DFT results

| crystal | symmetry | case | functional | remark | result |
|---|---|---|---|---|---|
| TiZrMoSe6 | Cm, monoclinic | - | PBEsol+DMFT | - | largest lasting magnetic moment of any d shell in the paramagnetic regime 0.652 μB; maximum equal-time d-shell moment 1.926 μB; m*/m_band 1.357 |
| WTiK2N4 | I-4, tetragonal | - | MACE-MPA-0 (machine-learned potential) | - | lowest zone-centre optic mode frequency (negative when imaginary) 59.49 cm-1 |
| CaTi2In4 | I4/mmm | - | r²SCAN | - | unit-cell parameter a 7.402 angstrom; cell parameter along the c axis 5.654 angstrom; theoretical density 6.379 g/cc; avg. NN distance rNN 2.959 angstrom |
| InAlCo2 | P-3m1, trigonal | - | GGA-PBEsol | - | cell volume per atom 13.0 Å³ per atom |
| Al2Mn3PdZr2 | P3m1, trigonal | - | SOGGA | - | density of states within about 0.2 eV of the Fermi energy 1.039 states/eV per atom; spin polarization near the Fermi level -28.29 %; largest local spin magnetic moment μ_spin 2.919 μB |
| MgTaRuAu | F-43m | on the lattice of MgTaRuIr | PBEsol+DMFT | - | computed band gap 0.00 eV |
| TiVCrN3 | P3m1, trigonal | - | PBEsol+DMFT | not the ground state | largest lasting magnetic moment of any d shell in the paramagnetic regime 2.322 μB; maximum equal-time d-shell moment 2.693 μB |
| RuLaN2 | P3_121, trigonal | on the lattice of LaFeN2 | OFR2 | - | computed band gap 0.00 eV |
| HfTa2Pt2S10 | C2/m | - | r2SCAN+D3(BJ) | - | cell volume per atom 20.0 Å³ per atom |
| Tl2Ba3P4 | C2/c, monoclinic | - | r²SCAN | - | computed band gap 0.91 eV |
| paramelaconite (Cu4O3) | - | - | r²SCAN | doubtful: the average over energy may be far from the value at the Fermi level itself, and can even change the other way | density of states within about 0.4 eV of the Fermi energy 0.190 states/eV per atom |
| Ag2S3 | Immm, orthorhombic | - | LDA | - | density of states within about 0.2 eV of the Fermi energy 0.407 states/eV per atom |